Computed values

crystal & symmetry & functional & result \\
\hline
ordered In$_{0.25}$Ga$_{0.5}$Al$_{0.25}$ & Pmmm & r2SCAN meta-GGA & elastic constant C$_{11}$ 91.6 GPa; elastic constant C$_{12}$ 37.6 GPa; elastic constant C$_{13}$ 34.9 GPa; elastic constant C$_{22}$ 71.1 GPa; elastic constant C$_{23}$ 62.1 GPa; elastic constant C$_{33}$ 79.2 GPa \\
perovskite calcium ruthenium trioxide & - & r2SCAN meta-GGA & elastic constant C$_{11}$ 302 GPa; elastic constant C$_{12}$ 121 GPa; elastic constant C$_{13}$ 179 GPa; elastic constant C$_{22}$ 350 GPa; elastic constant C$_{23}$ 112 GPa; elastic constant C$_{33}$ 269 GPa \\
Sr2MgIr3Ga4 & P-4m2 & r2SCAN meta-GGA & elastic constant C$_{11}$ 126 GPa; elastic constant C$_{12}$ 75.2 GPa; elastic constant C$_{13}$ 92.4 GPa; elastic constant C$_{33}$ 133 GPa; elastic constant C$_{44}$ 40.5 GPa; elastic constant C$_{66}$ 28.9 GPa \\
CrSbO$_{4}$ (chromium antimonate) & Cmmm & r2SCAN+U & elastic constant C$_{44}$ 111 GPa; elastic constant C$_{55}$ 145 GPa; elastic constant C$_{66}$ 48.2 GPa \\
NiTiO$_{3}$ (nickel(II) titanate) & P1 & r2SCAN+U & elastic constant C$_{24}$ -11.4 GPa; elastic constant C$_{25}$ -9.8 GPa; elastic constant C$_{26}$ -7.1 GPa; elastic constant C$_{34}$ 0.8 GPa; elastic constant C$_{35}$ -6.8 GPa; elastic constant C$_{36}$ -8.4 GPa \\
ordered Ga$_{0.8}$Al$_{0.2}$Sb & R3m & r2SCAN+rVV10 & elastic constant C$_{11}$ 108 GPa; elastic constant C$_{12}$ 33.6 GPa; elastic constant C$_{13}$ 27.2 GPa; elastic constant C$_{33}$ 114 GPa; elastic constant C$_{44}$ 30.4 GPa; elastic constant C$_{14}$ -9.1 GPa \\
NbNi2S3 & P21/m & r2SCAN+rVV10 & elastic constant C$_{44}$ 57.3 GPa; elastic constant C$_{55}$ 30.1 GPa; elastic constant C$_{66}$ 25.2 GPa; elastic constant C$_{15}$ 12.2 GPa; elastic constant C$_{25}$ 19.5 GPa; elastic constant C$_{35}$ 40.6 GPa \\
praseodymium ruthenium iodide Pr$_{3}$RuI$_{3}$ & P2$_{1}$/m & r2SCAN+rVV10 & elastic constant C$_{11}$ 41.6 GPa; elastic constant C$_{12}$ 19.1 GPa; elastic constant C$_{13}$ 12.8 GPa; elastic constant C$_{22}$ 56.9 GPa; elastic constant C$_{23}$ 11.5 GPa; elastic constant C$_{33}$ 56.8 GPa \\
α-Sr$_{2}$Cu(BO$_{3}$)$_{2}$ & - & r2SCAN meta-GGA & elastic constant C$_{44}$ 51.2 GPa; elastic constant C$_{55}$ 24.8 GPa; elastic constant C$_{66}$ 19.4 GPa; elastic constant C$_{15}$ 10.0 GPa; elastic constant C$_{25}$ 9.7 GPa; elastic constant C$_{35}$ 8.0 GPa \\
intermetallic MgPd$_{2}$In$_{2}$ & P-3m1 & r2SCAN meta-GGA & elastic constant C$_{11}$ 138 GPa; elastic constant C$_{12}$ 65.9 GPa; elastic constant C$_{13}$ 66.0 GPa; elastic constant C$_{33}$ 216 GPa; elastic constant C$_{44}$ 38.1 GPa; elastic constant C$_{14}$ -2.1 GPa \\
magnesium rhodium silicide Mg$_{3}$Rh$_{4}$Si & R-3m & r2SCAN meta-GGA & elastic constant C$_{11}$ 268 GPa; elastic constant C$_{12}$ 104 GPa; elastic constant C$_{13}$ 95.6 GPa; elastic constant C$_{33}$ 294 GPa; elastic constant C$_{44}$ 84.4 GPa; elastic constant C$_{14}$ 3.1 GPa \\
CrMnP & P-62m & r2SCAN meta-GGA & elastic constant C$_{11}$ 163 GPa; elastic constant C$_{12}$ 36.1 GPa; elastic constant C$_{13}$ 40.3 GPa; elastic constant C$_{33}$ 152 GPa; elastic constant C$_{44}$ 56.4 GPa \\
cesium protactinium fluoride Cs$_{2}$PaF$_{7}$ & C2/c & r2SCAN meta-GGA & elastic constant C$_{11}$ 54.8 GPa; elastic constant C$_{12}$ 25.0 GPa; elastic constant C$_{13}$ 26.8 GPa; elastic constant C$_{22}$ 59.2 GPa; elastic constant C$_{23}$ 20.7 GPa; elastic constant C$_{33}$ 55.7 GPa \\
C$_{18}$H$_{16}$N$_{2}$ & P-1 & r2SCAN+rVV10 & elastic constant C$_{44}$ 13.7 GPa; elastic constant C$_{55}$ 17.0 GPa; elastic constant C$_{66}$ 7.5 GPa; elastic constant C$_{14}$ 5.8 GPa; elastic constant C$_{15}$ -9.3 GPa; elastic constant C$_{16}$ -3.4 GPa \\
Cs$_{2}$CoCl$_{4}$ (cesium tetrachlorocobaltate) & Pnma & r2SCAN+U+rVV10 & elastic constant C$_{44}$ 5.9 GPa; elastic constant C$_{55}$ 6.7 GPa; elastic constant C$_{66}$ 7.5 GPa \\
Tutton salt Cs$_{2}$Mn(SeO$_{4}$)$_{2}$·6H$_{2}$O & - & r2SCAN+U & elastic constant C$_{46}$ 0.0 GPa \\
Cs3Bi2 & C2/c & r2SCAN+rVV10 & elastic constant C$_{46}$ -0.8 GPa \\
intermetallic HfMn$_{6}$Sn$_{6}$ & P6/mmm & r2SCAN meta-GGA & elastic constant C$_{11}$ 130 GPa; elastic constant C$_{12}$ 30.8 GPa; elastic constant C$_{13}$ 28.0 GPa; elastic constant C$_{33}$ 163 GPa; elastic constant C$_{44}$ 47.7 GPa \\
Mo4ZnAlC2 & P-6m2 & r2SCAN meta-GGA & elastic constant C$_{11}$ 352 GPa; elastic constant C$_{12}$ 95.1 GPa; elastic constant C$_{13}$ 151 GPa; elastic constant C$_{33}$ 310 GPa; elastic constant C$_{44}$ 139 GPa \\
UOBr4 & I4/m & r2SCAN+rVV10 & elastic constant C$_{16}$ -1.2 GPa \\
intermetallic Co$_{4}$IrGa$_{5}$ & P4/mmm & r2SCAN meta-GGA & elastic constant C$_{11}$ 282 GPa; elastic constant C$_{12}$ 152 GPa; elastic constant C$_{13}$ 146 GPa; elastic constant C$_{33}$ 324 GPa; elastic constant C$_{44}$ 111 GPa; elastic constant C$_{66}$ 117 GPa \\
TmRuSi & Pnma & r2SCAN meta-GGA & elastic constant C$_{44}$ 70.8 GPa; elastic constant C$_{55}$ 48.2 GPa; elastic constant C$_{66}$ 85.7 GPa \\
half-Heusler ThRhSb & - & r2SCAN+rVV10 & elastic constant C$_{11}$ 217 GPa; elastic constant C$_{12}$ 77.9 GPa; elastic constant C$_{44}$ 37.7 GPa \\
β-Y$_{2}$NCl$_{3}$ & C2/m & r2SCAN meta-GGA & elastic constant C$_{44}$ 14.7 GPa; elastic constant C$_{55}$ 16.0 GPa; elastic constant C$_{66}$ 22.9 GPa; elastic constant C$_{15}$ 6.4 GPa; elastic constant C$_{25}$ 5.1 GPa; elastic constant C$_{35}$ 20.0 GPa \\